Simulation summary

Q: What does DFT (r2SCAN) give for the point defect W_Ga in Ga7AlAs8 [F-43m] (an ordered alloy, on the 4a site with 4 As neighbours at a mean 2.46 Å)?
A: The nearest-neighbor W-As distance (charge state +1) is 2.46 Å, the distance of the W atom from the lattice site, charge +1 is 0.04 Å, the nearest-neighbor W-As distance (charge state -1) is 2.42 Å and the distance of the W atom from the lattice site, charge -1 is 0.00 Å.